Calculated properties

crystal  space group  system  functional  remark  result
Ta(CH₃)₃Cl₂_ad → Ta(CH₃)₂Cl₂_ad + CH₃_ad on Ta-precovered TaSi₂(10-12) (Si-term., 17.7 Ta_ad/nm²)  -  cell cross-section 1.53 nm^2  optB88-vdW//rev-vdW-DF2  the same calculation in rev-vdW-DF2 missed its lab check on clean surfaces' barriers; the surface itself rearranges; it may split as it lands; the layer has a lower arrangement that the search missed; the saddle is mainly another motion than the bond's breaking  activation barrier from the adsorbed reactant 0.44 eV
Au (gold)  Fm-3m, no. 225  vacancy-trapped chlorine, vacancy creation plus Cl insertion from a Cl₂ gas reservoir, Cl–Au coordination number 12  r2SCAN+rVV10 on rescaled r2SCAN geometries  not checked against measurements  solution energy (without zero-point energy) 0.86 eV; solution energy (with zero-point energy from r2SCAN) 0.86 eV
product complex of the gas-phase protolysis Ti(N(CH3)2)2Cl2 + HCl → Ti(N(CH3)2)Cl3 + HN(CH3)2  -  singlet spin state  ωB97X-D3(BJ)  -  Ti-N distance (bond that the reaction breaks) 2.35 Å; Ti-N Mayer bond order (bond that the reaction breaks) 0.36; H-Cl distance (bond that the reaction breaks) 2.94 Å; H-Cl Mayer bond order (bond that the reaction breaks) 0.00; Ti-Cl distance (bond that the reaction forms) 2.25 Å; Ti-Cl Mayer bond order (bond that the reaction forms) 1.01
ZnTe (zinc telluride)  F-43m, no. 216  Si(Te) defect, charge state -2  DFT (PBEsol)  its small supercell probably lowers the symmetry  on-site force constant of Si (softest direction) 11.3 eV/Å²; on-site force constant of Si (intermediate direction) 11.4 eV/Å²; on-site force constant of Si (stiffest direction) 11.4 eV/Å²
monoclinic zirconia  P2₁/c, no. 14  Se(O) defect, O sublattice position coordinated by 3 Zr atoms, mean separation 2.09 Å, total spin magnetization 1 μB (charge state +3), 0 μB (charge state +2)  HSE06 hybrid DFT  it has rearranged away from the named sites; one charge is never the lowest (negative U); such values missed their lab check  emission width at 0 K (electron capture at charge +3) 0.53 eV
acid-assisted hydrolytic rupture of the Si–Cl bond in Si(SiH₃)₃–Cl (a cluster mimicking halogen-etched silicon) by the H₃O⁺ ion in aqueous media  -  extra explicit waters: 2, etchant: 1 M, mechanism: associative  DLPNO-CCSD(T)/CBS//B3LYP-D4 plus ωB97M-V/SMD solvation  this method missed its lab check; the change with temperature is unreliable; rough, as its top isn't a saddle; probably too high, as the hydronium must stay beside the bond  log10 of the Eyring rate per bond in s⁻¹ (80 °C, 1 mol/L of etchant) -2.1; log10 of the Eyring rate per bond in s⁻¹ (160 °C, 1 mol/L of etchant) -0.9
the third intermediate in the aqueous cleavage of the Si-C bond of Si(OH)F2-CH3 (a cluster model of a low-k organosilicate) by F⁻ with NH4⁺  -  3 further explicit waters, etchant at 1 mol/L, its parts already together, associative path; at this point: adduct  B3LYP-D4/C-PCM  -  Si-C distance (bond to the leaving group) 1.900 Å
AlI₃* dissociation to AlI₂* and I* on the Al/Rh-terminated RhAl(110) surface with 15.8 preadsorbed Rh atoms per nm²  -  cell cross-section 1.01 nm^2  rev-vdW-DF2  this method missed its lab check on clean surfaces' barriers; the surface itself rearranges; a bond is so stretched that an adsorbate may be little more than its pieces; an adsorbed state may be short-lived; it may split as it lands; a ligand has nearly left the adsorbed molecule  activation barrier from the adsorbed reactant 0.29 eV
ScF3(100) at its fivefold site  -  ligand transfer F* + BCl3 → Cl* + BFCl2, which hands Cl to a top Sc atom (originally bonded to 5 F; already with 2 Cl in place of as many F), 1.62 nm² cell  RPBE//r2SCAN+rVV10  r2SCAN+rVV10 missed its lab check on barriers; a higher saddle may lie on the way; other bonds change too; the saddle covers only a later part of the step  activation barrier (from the adsorbed state) 0.28 eV; transition-state energy (relative to the separated reactants) 0.14 eV; overall barrier (largest rise from any state to a later one, desorption included) 0.30 eV
reaction Ni(acac)2* + H* → Ni(acac)* + Hacac* on Ni/Si-terminated NiSi(111) precovered with 2.6 H per nm²  -  1.54 nm² cell, Hacac: acetylacetone (enol), acac: acetylacetonate  rev-vdW-DF2  this method missed its lab check on clean surfaces' barriers; the layer rearranges into a higher form than its reference, and a lower one may exist; the barrier may be far too high, as the path may not begin at the reactant's lowest pose; only an estimate, as no saddle converged  activation barrier from the separately adsorbed reactants 1.59 eV
p(2×2)-reconstructed Si(100) (initially bare, buckled dimers) after an uptake of 10.2 Cl atoms nm⁻²  -  one impact of a neutral 25 eV Kr atom, polar angle 0°, aim 0.1 Å from highest Si, trajectory clearing Cl at 1.0 Å above the top by 1.85 Å and Si at the top by 0.10 Å, T_slab = 0 K  r2SCAN molecular dynamics  one trajectory, not a mean  greatest depth of the Kr (below the host's highest atom, negative above it) -1.20 Å; closest approach of the projectile to any Cl atom 2.31 Å; closest approach of the projectile to any Si atom 1.81 Å; greatest recoil energy of any of the slab's Si atoms 3.51 eV; greatest recoil energy of any of the slab's Cl atoms 3.47 eV
Zn on In's site beside a vacancy of Se in free-standing monolayer InSe  -  -  rev-vdW-DF2  -  most stable charge with Fermi level in mid gap 0.00 e
adsorbate-free Ta(110)  -  C atom (in C4F2; bonded to 2 C, and to 3 Ta of the surface) of reacted hexafluorobutadiene (split into 4 × F (on Ta) and C4F2 (on Ta)), areal coverage of 0.81 per square nanometer  r2SCAN on r2SCAN+rVV10 geometries  other products may be lower  Bader charge of C (ground state) -0.70 e; Bader charge of C (with the core hole, counting its charge) -1.43 e; adsorbate's gain of Bader electrons with the core hole (which overstates the charge transfer) 0.93
hexagonal gallium nitride  -  Ge(Ga)–Nᵢ, ground-state structure at each charge state q  HSE06 hybrid DFT  not checked against measurements  transition level above the valence band top at a hydrostatic volume change of -1.5% (+1/0) 1.793 eV; transition level above the valence band top at a hydrostatic volume change of +1.5% (+1/0) 1.806 eV; transition level above the valence band top at +2% biaxial strain in the (001) plane (+1/0) 1.659 eV; transition level above the valence band top at -1% strain under uniaxial stress along [100] in the most favourable orientation (+1/0) 1.745 eV; transition level above the valence band top at +1% strain under uniaxial stress along [100] in the most favourable orientation (+1/0) 1.786 eV
gas-phase reaction CoCp2 + Si(OCH3)(OSiH3)3 → Co(CH3O)Cp + Si(OSiH3)3(cyclo[CHCHCHCHCH])  -  second reactant: a molecular model of a methoxy group; surface modeled: silica  PW6B95-D3(BJ)//ωB97X-D3(BJ)  not checked against measurements; another of the model's groups binds in the highest saddle, which may lie too low; spin-contaminated  transition-state enthalpy at 298 K (relative to the separated reactants, doublet path, step 1 of 2) 143.2 kJ/mol
the reaction HCHO* → HCO* + H* on Ir(111) precovered with 2.5 Me-amd per nm²  -  1.61 nm² cell, Me-amd: N,N'-dimethylacetamidinate  harmonic transition-state theory on rev-vdW-DF2  this method missed its lab check on clean surfaces' barriers  log10 of the forward rate constant in s⁻¹ (200 °C) 11.8; log10 of the forward rate constant in s⁻¹ (300 °C) 11.9; log10 of the forward rate constant in s⁻¹ (400 °C) 12.0; log10 of the backward rate constant in s⁻¹ (300 °C, per site at unit coverages) 6.1
non-crystalline InGaZnO₄ carrying 6.9 OH per nm² of surface  -  N atom (in C12H33HfN4; bonded to 2 C and Hf, and to Ga of the surface) of reacted Hf(NEtMe)4 (turned into C12H33HfN4 (with H from the slab, on Ga and O)), areal coverage of 0.43 per square nanometer  r2SCAN+rVV10  one small patch, and a learned potential made the glass; the surface is metastable, as it has a lower form; other products may be lower  bond length N-C 1.49 Å; bond length N-Hf 2.42 Å; bond length N-Ga (to the surface) 1.97 Å; height above the adsorbate-free surface's top heavy atom 0.9 Å
H-terminated (111) face of diamond  -  reaction NH2(g) + H* → NH3(g) (abstraction by a radical) at a surface C atom, periodic surface cell, 0.88 nm²  HSE06-D3(BJ)//r2SCAN+rVV10 with a ωB97M-V cluster correction  not checked against measurements  adsorption energy before reaction (negative if bound) -0.12 eV; reaction energy (from the separated reactants to the separated products) -0.34 eV; reaction energy (from the separated reactants to the adsorbed products, before desorption) -0.54 eV; desorption energy of the gaseous product 0.20 eV
formation of solid HfSi₂ from gaseous Hf(N(CH₃)₂)4 and 4 SiH₂I₂ with 2 SiI₄, 4 CH₃NCH₂ and 6 H₂ as gaseous by-products  -  -  r2SCAN+rVV10//rev-vdW-DF2  this method missed its lab check, putting depositions too far uphill  electronic reaction energy 5.33 eV; reaction free energy with each gas at 1 bar (200 °C) 0.62 eV; reaction free energy with each gas at 1 bar (300 °C) -0.20 eV; reaction free energy with each gas at 1 bar (400 °C) -1.03 eV
amorphous Ga-Zn mixed oxide with a molar Ga-to-Zn ratio of 2:1  -  Ga atom (neighbours O at 1.83, 1.83 and 1.86 Å; H at 1.63 Å; nearest metal Zn at 3.07 Å; 1.63 Å from the defect) at interstitial H (charge -1; as H on metal; nearest metals Ga at 1.6 Å, Zn at 1.8 Å, Ga at 3.0 Å, Ga at 3.1 Å and Ga at 3.2 Å)  r2SCAN meta-GGA  not checked against measurements; a learned potential made the glass; usually not the lowest form at this charge; includes a lasting rearrangement of the glass; without the cell's charged background, about 0.2 eV higher per unit of positive charge; with the core hole its sign may differ  initial-state Ga 1s binding-energy shift (relative to its element's mean in the defect-free film) 0.27 eV; initial-state Ga 1s binding-energy shift (relative to the same atom without the defect) 0.18 eV
NbAl₃ (niobium trialuminide)  I4/mmm, no. 139  D0₂₂ structure, uniaxial strain normal to (001), lateral dimensions fixed  r2SCAN meta-GGA  -  longitudinal modulus (at small strain) 293 GPa
Rh  Fm-3m  randomly placed Sb atoms on Rh sites, 12.0 per 100 lattice sites  LDA on PBEsol geometries  -  density of states at the Fermi level 1.2 states/(eV atom)
NiSi2  Fm-3m  Cu migration by the vacancy mechanism, on Si's site, paired with a vacancy of Si  PBEsol on r2SCAN geometries  not checked against measurements  solute-vacancy binding energy (positive if they attract) -0.24 eV
ZrSiO4  I41/amd  Y on Zr's site next to a vacancy of O, charge +1, atom: O with 2 Si at 1.65 to 1.75 Å and 1 Zr at 2.33 Å, 4.2 Å from the defect  r2SCAN meta-GGA  -  Bader charge of O (ground state) -1.61 e; change in the Bader charge of O (from the perfect crystal) -0.13 e
antipolar o-Hf₀.₅Zr₀.₅O₂ (Pbca) with 6.25% Mg cation substitution compensated by 3.12% vacancies on the O sublattice  -  epitaxially strained to the (111) plane of the polar phase at 0% biaxial strain, in its own lowest-energy orientation, single Hf₁₅Zr₁₅Mg₂O₆₂ SQS  HSE06 on r2SCAN+rVV10 geometries  not checked against measurements  energy relative to the polar Pca21 film -6.8 meV per formula unit
reaction Co(iPr-dad)2* → Co(iPr-dad)* + iPr-dad* on Si-terminated CoSi2(111) precovered with 16.1 Si per nm²  -  1.49 nm² cell, iPr-dad: 1,4-diisopropyl-1,4-diazabutadiene  r2SCAN+rVV10//rev-vdW-DF2  the same calculation in rev-vdW-DF2 missed its lab check on clean surfaces' barriers; the surface itself rearranges; only an estimate, as no saddle converged; it binds differently on the clean surface  energy of the transition state less that on the clean surface, both relative to the gas 1.07 eV
monoclinic hafnium oxide  -  Si(Hf)–Hᵢ, total spin moment of 1 μB in the 0 charge state and 0 μB in the -1 charge state  HSE06 + one-dimensional multiphonon theory  one charge is never the lowest (negative U); one vibration describes it poorly; such values missed their lab check badly, and real capture can be far faster  direct multiphonon capture cross-section at 300 K (electron capture at charge 0) 2.8e-16 cm²; direct multiphonon capture cross-section at 150 K (electron capture at charge 0) 3.8e-16 cm²; direct multiphonon capture cross-section at 450 K (electron capture at charge 0) 2.6e-16 cm²; direct multiphonon capture coefficient at 300 K (electron capture at charge 0) 2.6e-09 cm³/s; activation energy of the capture cross-section near 300 K (electron capture at charge 0) -0.01 eV
hydroxylated α-cristobalite SiO₂(101) (single silanols, 4.9 OH/nm²)  -  reaction B-O-H* + AlMe3 → B-O-AlMe2* + CH4 (next cycle's ligand exchange; following O-H* + BCl3 → O-BCl2* + HCl and then O-BCl2* + H2O → O-BCl(OH)* + HCl and then O-BCl(OH)* + H2O → O-B(OH)2* + HCl; the grafted B is bonded to one O of the surface), slab area 1.63 nm² per cell  RPBE//r2SCAN+rVV10  not checked against measurements  adsorption energy before reaction (negative if bound) -0.17 eV
amorphous In-Ga-Zn oxide (In:Ga:Zn = 3:1:1)  -  O atom (of those within 4 Å) whose 1s level changes most at an O vacancy holding one H (charge -1; with two electrons trapped on metals)  r2SCAN ΔSCF  not checked against measurements; a learned potential made the glass; without the cell's charged background, about 0.2 eV higher per unit of positive charge; most sites may ionize in a larger cell; some sites aren't minima in HSE06; some sites include a lasting rearrangement of the glass; most sites are probably less stable than at charge +1  core-level O 1s binding-energy shift (relative to its element's mean in the defect-free film, mean over the 3 sites where it's bonded to 3 In and 1 Ga) 0.23 eV; core-level O 1s binding-energy shift (relative to its element's mean in the defect-free film, mean over the 5 sites where it's bonded to 3 In and 1 Zn) -0.39 eV; core-level O 1s binding-energy shift (relative to its element's mean in the defect-free film, mean over the 3 sites where it's bonded to 4 In) -0.63 eV
(0001) surface of fluorinated α-Al₂O₃, 10.2 F atoms/nm²  -  reaction Al* + 3 F* + NH3(g) → Al vacancy + AlF2(NH2)(g) + HF(g) at a top Al atom (originally bonded to 3 F and 3 O), rebuilt surface, 1.37 nm² simulation cell  r2SCAN+rVV10  this method missed its lab check on which materials etch; the surface has many rebuilt forms, and lower ones may exist  overall reaction energy per atom removed 5.66 eV
ZnF₂(101)  -  reaction Zn(hfac)* + F* + Hhfac(g) → Zn(hfac)2* + HF(g) at a top Zn atom (originally bonded to 5 F), 1.32 nm^2 surface supercell  rev-vdW-DF2//r2SCAN+rVV10  not checked against measurements; a state may be metastable  reaction energy of the ligand's uptake -0.06 eV
penetration of atomic nitrogen into the aluminum-terminated (110) surface of Al₃Ta  -  1.4 N/nm², most stable site at depth ≤ 2.15 Å → most stable site at 2.15–5 Å depth  RPBE on rescaled rev-vdW-DF2 geometries  not checked against measurements  overall barrier (without zero-point energy) 1.22 eV